Computed values

Task: estimate the r2SCAN result for the (10-11) surface of Tb-Pd-Cu compound TbPd2Cu3 (#191).
Answer: surface energy per unit area 1.62 J/m^2

Task: estimate the r2SCAN result for SiSe (silicon monoselenide) (#36).
Answer: r2SCAN high-frequency relative permittivity 7.29

Task: estimate the r2SCAN result for the Ca-Sc-Ni compound CaSc3Ni8 (#160).
Answer: a* − b* -7.2

Task: estimate the r2SCAN, on the structure from HSEsol result for CuGa3As2Te2 (#115).
Answer: ion-clamped dielectric constant from the r2SCAN meta-GGA 11.88

Q: What does rev-vdW-DF2 give for Pb2La4I2Cl (#164)?
A: The cell volume per atom is 35.7 Å³ per atom.

Q: What does r2SCAN with the gap of HSE06, with independent particles give for AlGeTe3 (#148)?
A: The film extinction coefficient at 193 nm is 2.61 and the n_film(193 nm) is 1.81.

Q: What does r2SCAN give for platinum gallium germanide (PtGaGe) (#216)?
A: The median-to-maximum ratio of the plasma frequencies along the three principal axes is 1, the integrated solar absorptance A_sol of an optically flat surface is 35 %, the visible light transmission (VLT) at 10 nm film thickness is 30 %, the localised surface plasmon Q factor (−ε_1/ε_2) for 633 nm light is 0.40, the reflectance R at λ = 633 nm is 59 % and the difference in %R between polarizations (λ = 633 nm) is 0 points.

Q: What does r2SCAN+rVV10 give for AgCuZnSnTe4 (#82)?
A: The phonon mean free path at which the normalized cumulative κ_L reaches 0.5 (BTE with r2SCAN, T = 300 K) is 99.5 nm and the r2SCAN+rVV10 four-phonon scattering fraction for heat-carrying modes at room temperature is 22.9 %.